DFT results

With r²SCAN, we obtain for a (10-10)-cut slab of potassium hexafluororhodate(IV) (approx. thickness 10 Å, Na instead of the outermost K) (remark: doubtful: the run may have ended in a false, metastable or unconverged electronic or spin state) an electron work function of 6.48 eV.